VASP (PBEsol, Makov-Payne) run on complex of four-coordinated O with neighboring Sn and Nb atoms in HfO2 under Δμ(O) = −3 eV conditions finished: energy depth of the first captured electron = 1.07 eV, vertical trap depth of the first electron = 1.76 eV, effective correlation energy U = 0.365 eV, binding energy = 0.0152 eV